DFT results

CuF2 (Pbca); r²SCAN+U; magnetic moment: 0.00 Bohr magnetons per atom
Tl3NpPu2Te6 (#12); r²SCAN+rVV10; electron effective mass m*: 13.00 m0
YRhIn2 (#63); r²SCAN; width of the hyperbolic region: 0.00 eV; average imaginary part of the interband relative permittivity (800–2500 nm): 29
Hf2Pt9Au (#123); r²SCAN; reflectivity at 450 nm: 57 %; reflectivity at 550 nm: 64 %; reflectivity at 633 nm: 60 %; reflectivity at 650 nm: 59 %
Mo3IrB3 (#63); r²SCAN; calculated VBM–CBM gap: 0.00 eV
C6H34B20N2O2 (#2); r²SCAN+rVV10 shifted to the HSE06 gap; refractive index at 589 nm in a direction 52° from the b axis: 1.73; index of refraction at 37° to the a-axis for a wavelength of 589 nm: 1.80; refractive index at 42° from [001] at a wavelength of 589 nm: 1.95
Rb3Ag2FeF9 (#164); r²SCAN+U; ⟨V_Bader⟩(Rb): 24.7 Å^3; ⟨V_Bader⟩(Ag): 16.1 Å^3; ⟨V_Bader⟩(Fe): 7.2 Å^3; ⟨V_Bader⟩(F): 14.6 Å^3
Ca2Ni16Zn (#160); r²SCAN; shortest Ni–Ni bond length: 2.35 Å; NN Ni–Zn separation: 2.36 Å; NN Ca–Ni separation: 2.93 Å
LaYPd2In4 (Amm2); r²SCAN; density of states at the Fermi energy: 0.58 per eV per atom
Pa2O4F (R-3m); r²SCAN; calculated energy gap including spin-orbit interaction: 0.00 eV
YScP (#139); r²SCAN; ⟨V_Bader⟩(Y): 17.7 Å^3; ⟨V_Bader⟩(Sc): 13.8 Å^3; ⟨V_Bader⟩(P): 30.2 Å^3
MgVPt6 (#123); r²SCAN; average QTAIM charge of Mg: 1.65 e; average QTAIM charge of V: 1.45 e; average QTAIM charge of Pt: -0.52 e
LaAg4Al8 (I4/mmm); r²SCAN; ε2 at 0.5 eV excluding the intraband (Drude) term: 90; ε2 at 0.75 eV excluding the intraband (Drude) term: 57; ε2 at 1 eV excluding the intraband (Drude) term: 53; ε2 at 1.25 eV excluding the intraband (Drude) term: 44; ε2 at 1.5 eV excluding the intraband (Drude) term: 39; ε2 at 2 eV excluding the intraband (Drude) term: 31
LaCo2Al10 (#63); r²SCAN; NN Co–Al separation: 2.53 Å; shortest Al–Al bond length: 2.59 Å; NN La–Al separation: 3.14 Å
Ag5Ga2Sn (#71); r²SCAN; reflectivity at 450 nm: 76 %; reflectivity at 550 nm: 77 %; reflectivity at 633 nm: 78 %; reflectivity at 650 nm: 78 %
Mg2RhCu2 (#166); r²SCAN (remark: metallic, and in good metals electrons carry most of the heat); ratio of bulk to shear moduli (K/G): 2.94; longitudinal speed of sound: 4.79 km/s; transverse wave speed cT: 2.32 km/s; mean sound velocity vm: 2.60 km/s; Debye characteristic temperature: 320 K; minimum lattice thermal conductivity: 0.89 W/(m K)
Mg2In5Ga (#63); r²SCAN; free-carrier plasma energy without interband screening: 6.67 eV; smallest principal value of unscreened ħω_p: 6.19 eV; lowest plasmon frequency: 11.48 eV; −ε′/ε″ (633 nm): 1.8; solar absorptance of an opaque sample: 13 %; visible light transmittance of a 10 nm film: 13 %
Co3AuSb12 (#148); r²SCAN+rVV10; density of states at the Fermi energy: 0.44 per eV per atom
MgZr5 (#8); r²SCAN; enthalpy of formation: 0.04 eV per atom
NaZnVF6 (P-31c); r²SCAN+U; in-plane electron effective mass m*ab: 11 m0
GdCmS3 (Pnma); r²SCAN; ⟨V_Bader⟩(Gd): 16.4 Å^3; Bader basin volume averaged over Cm sites: 18.9 Å^3; ⟨V_Bader⟩(S): 25.9 Å^3
Y4SiBiSe2 (#10); r²SCAN+rVV10; (ρλ)_max (worst transport axis): 29.7 ×10⁻¹⁶ Ω m²
CoVSe2 (#115); r²SCAN+rVV10; bulk modulus B: 32 GPa
Rb3NbS4 (#62); r²SCAN+rVV10; hull distance: 0.0 meV atom⁻¹; cohesive energy Ec: 4.17 eV per atom; mass density: 3.15 g/cm³